DFT results

Formula	System	Method	Remark	Result
gas-phase reaction CoCp(CO)(thf) → CoCp(thf) + CO	thf: tetrahydrofuran	PBE0-D3(BJ)	a ground state's spin is unsure	Co-C bond length to the leaving ligand in the reactant 1.780 Å; overall Wiberg-Mayer bond order between the leaving ligand and the rest of the complex 0.97; relaxed bond force constant k<sub>relaxed</sub> for the bond that dissociates 277 N/m; net charge on the dissociating ligand in the undissociated reactant from Bader analysis -0.30 e; electronic dissociation energy to unrelaxed fragments 197 kJ/mol
gas-phase reaction CoCp(C2H4)(CO) → CoCp(CO) + C2H4	-	PBE0-D3(BJ)	-	Co-C bond length to the leaving ligand in the reactant 1.991 Å; overall Wiberg-Mayer bond order between the leaving ligand and the rest of the complex 1.05; net charge on the dissociating ligand in the undissociated reactant from Bader analysis -0.19 e; electronic dissociation energy to unrelaxed fragments 169 kJ/mol
gas-phase reaction CoEt(CO)4 → Co(CO)4 + Et	-	PBE0-D3(BJ)	-	Co-C bond length to the leaving ligand in the reactant 2.073 Å; overall Wiberg-Mayer bond order between the leaving ligand and the rest of the complex 0.55; relaxed bond force constant k<sub>relaxed</sub> for the bond that dissociates 144 N/m; net charge on the dissociating ligand in the undissociated reactant from Bader analysis -0.12 e; electronic dissociation energy to unrelaxed fragments 201 kJ/mol